scalar-relativistic PBE0 run on Ca + Cu system (two neutral atoms in free space), pair energy minus the sum of the isolated-atom energies, lowest state found (remark: not checked against measurements) finished: interatomic potential at 1.8 Å = 1.841 eV, interatomic potential at 2 Å = 0.194 eV, interatomic potential at 2.2 Å = -0.689 eV
scalar-relativistic Hartree-Fock run on Cu + Rh system (two neutral atoms in free space), pair energy minus the sum of the isolated-atom energies, lowest state found (remark: not checked against measurements) finished: interatomic potential at 2.2 Å = 0.402 eV
scalar-relativistic MP2 run on Cl + Zr system (two neutral atoms in free space), pair energy minus the sum of the isolated-atom energies, lowest state found (remark: not checked against measurements) finished: interatomic potential at 0.8 Å = 294.1 eV, interatomic potential at 0.9 Å = 190.4 eV, interatomic potential at 1 Å = 122.7 eV, interatomic potential at 1.1 Å = 79.19 eV, interatomic potential at 1.2 Å = 52.16 eV, interatomic potential at 1.3 Å = 33.50 eV
scalar-relativistic ωB97M-V run on He + Ca system (two neutral atoms in free space), pair energy minus the sum of the isolated-atom energies, lowest state found (remark: not checked against measurements) finished: interatomic potential at 3.25 Å = 0.082 eV, interatomic potential at 3.5 Å = 0.046 eV, interatomic potential at 3.75 Å = 0.024 eV
scalar-relativistic Hartree-Fock run on S + Ga system (two neutral atoms in free space), pair energy minus the sum of the isolated-atom energies, lowest state found (remark: not checked against measurements) finished: interatomic potential at 1.1 Å = 48.29 eV, interatomic potential at 1.2 Å = 31.37 eV, interatomic potential at 1.3 Å = 19.68 eV, interatomic potential at 1.4 Å = 11.64 eV, interatomic potential at 1.5 Å = 6.204 eV, interatomic potential at 1.6 Å = 2.648 eV
scalar-relativistic MP2 run on an isolated pair of neutral Li and Pb atoms, lowest electronic state found, relative to the separate atoms (remark: not checked against measurements) finished: interatomic potential at 0.4 Å = 797.2 eV, interatomic potential at 0.45 Å = 578.0 eV, interatomic potential at 0.5 Å = 429.8 eV, interatomic potential at 0.6 Å = 253.4 eV
scalar-relativistic r²SCAN run on Cl + K system (two neutral atoms in free space), pair energy minus the sum of the isolated-atom energies, lowest state found (remark: not checked against measurements) finished: interatomic potential at 0.45 Å = 1018.5 eV, interatomic potential at 0.5 Å = 769.2 eV, interatomic potential at 0.6 Å = 472.1 eV, interatomic potential at 0.7 Å = 311.7 eV, interatomic potential at 0.8 Å = 207.0 eV, interatomic potential at 0.9 Å = 134.3 eV
scalar-relativistic PBE0 run on Se + Ag system (two neutral atoms in free space), pair energy minus the sum of the isolated-atom energies, lowest state found (remark: not checked against measurements) finished: interatomic potential at 1.3 Å = 42.98 eV, interatomic potential at 1.4 Å = 26.79 eV, interatomic potential at 1.5 Å = 16.38 eV, interatomic potential at 1.6 Å = 9.603 eV, interatomic potential at 1.8 Å = 2.282 eV, interatomic potential at 2 Å = -0.757 eV
scalar-relativistic PBE0 run on an isolated pair of neutral S and Xe atoms, lowest electronic state found, relative to the separate atoms (remark: not checked against measurements) finished: interatomic potential at 2 Å = 2.098 eV, interatomic potential at 2.2 Å = 0.819 eV, interatomic potential at 2.4 Å = 0.551 eV, interatomic potential at 2.6 Å = 0.610 eV, interatomic potential at 2.8 Å = 0.270 eV, interatomic potential at 3 Å = 0.108 eV
scalar-relativistic ωB97M-V run on Ar + Bi system (two neutral atoms in free space), pair energy minus the sum of the isolated-atom energies, lowest state found (remark: not checked against measurements; lacks spin-orbit coupling, which matters here) finished: interatomic potential at 1.6 Å = 21.67 eV, interatomic potential at 1.8 Å = 10.75 eV, interatomic potential at 2 Å = 5.544 eV, interatomic potential at 2.2 Å = 3.086 eV, interatomic potential at 2.4 Å = 1.951 eV, interatomic potential at 2.6 Å = 1.294 eV
scalar-relativistic CCSD(T) run on an isolated pair of neutral Mg and Kr atoms, lowest electronic state found, relative to the separate atoms (remark: not checked against measurements) finished: interatomic potential at 0.5 Å = 908.3 eV, interatomic potential at 0.6 Å = 530.5 eV, interatomic potential at 0.7 Å = 312.6 eV, interatomic potential at 0.8 Å = 193.8 eV, interatomic potential at 0.9 Å = 127.5 eV, interatomic potential at 1 Å = 88.00 eV
scalar-relativistic ωB97M-V run on As + Ta system (two neutral atoms in free space), pair energy minus the sum of the isolated-atom energies, lowest state found (remark: not checked against measurements; lacks spin-orbit coupling, which matters here) finished: interatomic potential at 1 Å = 185.7 eV, interatomic potential at 1.1 Å = 117.9 eV, interatomic potential at 1.2 Å = 75.22 eV, interatomic potential at 1.3 Å = 48.36 eV, interatomic potential at 1.4 Å = 30.88 eV, interatomic potential at 1.5 Å = 19.10 eV
scalar-relativistic Hartree-Fock run on Cr + Mo system (two neutral atoms in free space), pair energy minus the sum of the isolated-atom energies, lowest state found (remark: not checked against measurements) finished: interatomic potential at 0.25 Å = 10331.1 eV, interatomic potential at 0.3 Å = 6832.6 eV, interatomic potential at 0.35 Å = 4553.2 eV, interatomic potential at 0.4 Å = 3171.0 eV, interatomic potential at 0.45 Å = 2279.4 eV, interatomic potential at 0.5 Å = 1670.8 eV
scalar-relativistic LDA run on an isolated pair of neutral Zr and Pt atoms, lowest electronic state found, relative to the separate atoms (remark: not checked against measurements) finished: interatomic potential at 0.35 Å = 10467.2 eV, interatomic potential at 0.4 Å = 7195.0 eV, interatomic potential at 0.45 Å = 5032.9 eV, interatomic potential at 0.5 Å = 3562.1 eV, interatomic potential at 0.6 Å = 1914.1 eV, interatomic potential at 0.7 Å = 1105.3 eV
scalar-relativistic ωB97M-V run on F + Ca system (two neutral atoms in free space), pair energy minus the sum of the isolated-atom energies, lowest state found (remark: not checked against measurements) finished: interatomic potential at 0.4 Å = 843.8 eV, interatomic potential at 0.45 Å = 633.3 eV, interatomic potential at 0.5 Å = 472.5 eV, interatomic potential at 0.6 Å = 258.9 eV, interatomic potential at 0.7 Å = 144.1 eV, interatomic potential at 0.8 Å = 83.31 eV
scalar-relativistic Hartree-Fock run on an isolated pair of neutral Al and Sr atoms, lowest electronic state found, relative to the separate atoms (remark: not checked against measurements) finished: interatomic potential at 0.2 Å = 9337.8 eV, interatomic potential at 0.25 Å = 5802.8 eV, interatomic potential at 0.3 Å = 3780.2 eV, interatomic potential at 0.35 Å = 2588.1 eV, interatomic potential at 0.4 Å = 1854.6 eV, interatomic potential at 0.45 Å = 1377.3 eV